DFT results

## cesium sodium yttrium fluoride (space group Fm-3m), sulfur dopant on a fluorine site (S_F), x_S = 8.33%
PBE results
mean distance from the doped site to its 2 nearest neighbours: 2.755 Å
change in volume per atom: 8.614 %

## NbW (space group Cmmm), (100) surface, 11.2 Å film
WC results
work function: 3.29 eV

## NaNCO (space group R3m), neutral nitrogen vacancy (V_N), 52 atoms per supercell, pure elements as reference
r2SCAN results
defect formation energy: 3.58 eV

## Ni2GaBi (space group Pmn21), (100) surface plane, 4.0 Å slab
PBE results
work function: 4.34 eV